Simulation summary

Formula & Symmetry & System & observed & Method & Remark & Result \\
\hline
a 4-atom Fe cluster on Ti(0001) & - & unreacted with the surface & - & RPBE & the same calculation in r2SCAN+rVV10 missed its lab check; the slab's magnetism may be an artefact; its magnetic state differs between methods & heaped or upright minus flat-lying energy difference 1.56 eV \\
solid Zr(C13H14)(OMe)(Me) (C13H14 has SMILES CC(C)(c1ccc[cH-]1)c1ccc[cH-]1) & - & molecular crystal, space group P21/c, 4 formula units per primitive cell & - & rev-vdW-DF2 & this method missed its lab check on differences between like compounds & zero-point energy change on sublimation -3.3 kJ/mol \\
the reaction Hf(NH2)F4* → HfF4* + NH2* on Hf/N-terminated HfN(100) & - & - & - & rev-vdW-DF2 & - & Hf-N bond length in the transition state (breaking bond) 3.01 Å; magnitude of the TS imaginary frequency with the slab atoms held fixed 204 cm-1; net Bader charge of the adsorbate at the transition state -1.23 e; zero-point energy correction to the forward activation energy -0.02 eV \\
monoclinic HfO$_{2}$ & - & interstitial F paired with Ca at the Hf position, net spin 1 μB at charge -2 and 0 μB at charge -3, in a metastable form at charge -2 & - & r²SCAN & one charge is never the lowest (negative U); the host also self-traps holes; from an extrapolated curve; such barriers missed their lab check, and real ones can be far lower & classical hole-capture energy barrier from the crossing of the configuration-coordinate curves, initial charge -3 0.01 eV; E$_{b}$ (Marcus), hole capture, q = -3 0.01 eV \\
B3 AlSb & - & vacant Sb lattice site, charge +1, no free-carrier scattering, 1e20 defects/cm³ & - & PBEsol (partly with r2SCAN force constants) + T-matrix and Boltzmann transport & the same calculation in r2SCAN missed its lab check on dopants that give free carriers; the defect's scattering is probably a little low; a lower structure may have been missed; this charge state may not be the stable one; rough, as an atom is too loosely held to be harmonic & phonon thermal conductivity degradation (T = 300 K) 75 %; 1/κ$_{defective}$ − 1/κ$_{pristine}$ at 300 K 72 m K/kW \\
rutile SnO$_{2}$ & P4$_{2}$/mnm, no. 136 & Zn at the Sn position paired with Al at the Sn position, in its lowest form at each charge & - & HSE & the pair may not be bound; not checked against measurements & minimum principal component of the elastic dipole tensor, charge state -3, Fermi level at the valence band maximum (positive for expansion) -9.3 eV; P$_{2}$ (principal elastic dipole components ordered P$_{1}$ ≤ P$_{2}$ ≤ P$_{3}$, positive = expansive), q = -3, E$_{F}$ = E$_{VBM}$ -4.7 eV; maximum eigenvalue of the elastic dipole tensor P$_{ij}$ for q = -3 and E$_{F}$ = E$_{VBM}$ (positive = expansive) -2.0 eV \\
pristine Ta(110) & - & ordered monolayer of the phosphonic acid C2H7O3P (R-PO(OH)2 → RPO3H* + ½ H2, R = ethyl), 4.35 molecules per nm², 1 per cell & - & rev-vdW-DF2 & not checked against measurements & monolayer formation energy per molecule from the uncoated substrate and the vapor (negative values favorable) -3.14 eV; SAM formation energy per area vs the unfunctionalized surface and gas-phase precursor (favorable when negative) -13.7 eV/nm²; work function of the unfunctionalized surface 5.01 eV \\
S-segregated Ir(111)/wz-AlN(000$\bar{1}$) coincidence interface, N-terminated & - & one solute atom per 0.77 nm², matched at 4:3 surface cells, rotated by 30°, AlN strained by 1% and 1% & - & GGA-PBEsol & the same calculation in r2SCAN missed its lab check; an idealized interface, with no sites tried inside the AlN; the fracture surfaces are metastable & free-surface minus interface segregation energy per solute atom (Rice-Wang, negative = embrittling), with the solute on the Ir fracture surface -3.14 eV \\
(1$\bar{1}$02)-oriented α-Al$_{2}$O$_{3}$ with 0.8 HF/nm² adsorbed on a previously adsorbate-free surface & - & reaction HF(g) → HF(surface, split or whole), 1.22 nm² cell & - & rev-vdW-DF2//r2SCAN+rVV10 & not checked against measurements & mean differential reaction energy over the range from zero to this coverage -2.08 eV \\
one adsorbed silver atom at a step with a triangular microfacet (B type) on the (111) surface of gold & - & - & - & transition-state theory on r2SCAN+rVV10 & this method missed its lab check on barriers & step-down hop rate per path at 25 °C 4.5e+06 s⁻¹; step-down hop rate per path at 100 °C 5.9e+07 s⁻¹; step-down hop rate per path at 250 °C 1.1e+09 s⁻¹; step-down hop rate per path at 400 °C 5.6e+09 s⁻¹ \\
amorphous In-Zn oxide (In:Zn = 5:1) & - & O atom (neighbours In at 2.11 Å (which has 5 O), In at 2.12 Å (6 O), In at 2.13 Å (4 O); 2.41 Å from the defect) at an O vacancy (charge +2; the missing O was bonded to 4 In; nearest metals In at 2.4 Å, In at 2.4 Å, In at 2.6 Å, In at 2.7 Å and In at 3.6 Å) & - & HSE06 on r2SCAN geometries & such values missed their lab check; a learned potential made the glass; the sign means little, as η is near 1 & ¹⁷O quadrupole coupling constant (C_Q) -3.00 MHz; asymmetry η$_{Q}$ of the quadrupole coupling tensor 0.92 \\
diamond cubic Si & - & Zn on a lattice site & Si (Fd-3m): defect level above the valence band 0.31 eV (for Zn, double acceptor, 0/-), defect level below the conduction band 0.77 eV (for Zn, double acceptor, 0/- transition, substitutional) & r2SCAN with HSE06 band edges & a charge may not be stable & ε(1−/2−) − E$_{v}$ 0.65 eV; E$_{c}$ − ε(1−/2−) 0.49 eV \\
gas-phase dissociation CoCp(PMe3)⁺ → CoCp⁺ + PMe3 & - & - & - & ωB97M-V//ωB97X-D3(BJ) & not checked against measurements & dissociation energy (T = 0 K) 2.80 eV \\
Sb$_{2}$Te$_{3}$ & - & Sb primary knock-on atom (PKA), tetradymite structure, bonded to 6 Te, 140-atom cell at 0 K, at r2SCAN+rVV10's lattice, kicked about 3° off the line of one of its bonds, away from that neighbour, 3° from pointing at a bonded neighbour, 127° from the c axis, on a line that passes 0.2 Å from the Te atom 3.2 Å ahead, one trajectory after a recoil of 22.6 eV & - & HSE06 on r2SCAN geometries & not checked against measurements & highest potential energy of any trajectory frame, referenced to the ideal crystal 12.03 eV \\
pristine Co(0001) & - & surface Co atom (bonded to 9 Co, and to Ru of the adsorbate; 0.1 Å above the adsorbate-free surface's top heavy atom; one of 2 alike) beside intact adsorbed (benzene)(1,3-cyclohexadiene)ruthenium, coverage 1.19 per nm² & - & r2SCAN ΔSCF on r2SCAN+rVV10 geometries & its lab check passed, but had no case like this; partly dissociated, with a bond stretched by over 18%; its calibration, in a metal, may not carry over; about the mean of a spin-split line & BE(Co 2p3/2) relative to the Fermi edge with single-line experimental calibration 778.34 eV \\
HfZrO4 & Pc & Ta on Hf's site next to Y on Zr's site, an ordered alloy, in its lowest form at each charge & - & r²SCAN & not checked against measurements & relaxation volume in charge state 0 3.1 Å^3; strain derivative of the formation energy in charge state 0 under tensile biaxial strain in the (001) plane -54 meV/%; formation energy change per unit tensile strain under [100] uniaxial stress, defect charge 0 -16 meV/% \\
a CuInP2S6-type monolayer of AgLaP2S6 & - & uniform polarization reversal at fixed lattice & - & GGA-PBEsol & not checked against measurements & polarisation switching barrier 190.22 meV per 10-atom cell \\
F-dosed clean W(110), 14.2 F atoms/nm² & - & one impact of a neutral 25 eV Ar atom, incident along the normal, aimed at a point 0.1 Å from the highest atom, which is F, on a line that passes 0.08 Å from F 1.6 Å above the top and 1.37 Å from W at the top, slab at 0 K & - & r2SCAN molecular dynamics & one trajectory, not a mean & max. Ar depth relative to the highest host atom (positive below, negative above) -2.31 Å; projectile–F d$_{min}$ over the whole run 1.52 Å; projectile–W d$_{min}$ over the whole run 2.82 Å; maximum W recoil energy in the slab 7.25 eV; maximum F recoil energy in the slab 9.29 eV \\
a-SiO$_{2}$ surface at a coverage of 4.1 F nm⁻² & - & etch step (*O)SiF3 + *Si-F → *O-*Si + SiF4(g), where the two that stay were already bonded before the step (SiF4 leaving, with a neighbour's F; once the site has reacted with 1 HF), at the Si that starts bonded to F at 1.56, F at 1.57, F at 1.57 and O at 1.61 Å, whose 1.61 Å bond breaks, 1.45 nm² cell & - & HSE06-D3(BJ)//r2SCAN+rVV10 with a CCSD(T) cluster correction & r2SCAN+rVV10 missed its lab check on desorption; one patch of a glass that a learned potential made; one site of one small amorphous model; the surface is metastable, as it has a lower form & reaction energy E$_{rxn}$ with the separated products as the final state 3.34 eV \\
non-crystalline Sc$_{2}$O$_{3}$ & - & one H2 molecule, at one cell's bottleneck, in a ring of 4 Sc and 4 O atoms, centred 1.6 Å from the nearest atom of the undisturbed glass, closest contact H to O 1.69 Å & - & PBE0-D3(BJ) on r2SCAN+rVV10 geometries & not checked against measurements; a learned potential made the glass; for the intact gas, which may also react with the glass; the top is approximate, as no saddle converged & activation energy for permeation, from the gas phase to the top of the easiest path through the glass 1.37 eV; diffusion barrier (highest point on the lowest-barrier path through the glass, relative to the lowest-energy site) 1.05 eV \\
R3m InGaZnO$_{4}$ with 11.1% of the Zn atoms replaced by As (1.4×10²¹ cm⁻³) & - & crystal with Ga and Zn in separate layers, periodic array of neutral dopants, at the undoped r2SCAN lattice, site symmetry 1, no spin-orbit coupling & - & TASK on r2SCAN geometries & not checked against measurements; another form is close in energy, and other methods may prefer it & energy shift upon doping of the lowest component of the split valence band maximum -0.302 eV; spectral weight carried by the lowest component of the split valence band maximum 13 %; doping-induced shift of the second-lowest sublevel of the split valence band edge -0.045 eV; spectral weight of the second-lowest VBM-derived level 32 %; ΔE$_{VB}$ of the third-lowest split valence band edge level on doping 0.109 eV; third-lowest split VB-edge level spectral weight 21 % \\
a-GaZnO (Ga:Zn = 1:1) & - & Zn atom (bonded to 4 O; 2.40 Å from the defect) at interstitial H (charge -1; as H on metal; nearest metals Zn at 1.6 Å, Ga at 1.8 Å, Zn at 2.4 Å, Ga at 3.0 Å and Zn at 3.1 Å) & - & r²SCAN & such values missed their lab check; a learned potential made the glass; usually not the lowest form at this charge & ⁶⁷Zn quadrupolar coupling constant C_Q 32.2 MHz; asymmetry η$_{Q}$ of the quadrupole coupling tensor 0.49 \\
BF3 adsorbed on bare In0.5Ga0.5As(110) & - & coverage 0.69 per nm², intact & - & r2SCAN+rVV10 & the alloy is an ordered stand-in & surface distortion energy 0.21 eV; E(adsorbate in adsorbed geometry) − E(relaxed free adsorbate) 1.24 eV; interaction energy (E$_{int}$) of the distorted fragments, adsorbate and surface -2.09 eV; ΔE$_{c}$,nl on adsorption (nonlocal dispersion term) -0.19 eV; ΔZPE_ads -0.01 eV; top harmonic vibrational wavenumber of the adsorbate 1240 cm-1 \\
amorphous In-Ga-Zn oxide (In:Ga:Zn = 2:1:2) & - & O atom (bonded to 2 In and 1 Zn at 1.90 to 2.08 Å), defect-free, quenched sample 5 & - & LAK on r2SCAN geometries & such values missed their lab check; a learned potential made the glass & ¹⁷O quadrupole coupling constant (C_Q) 4.06 MHz \\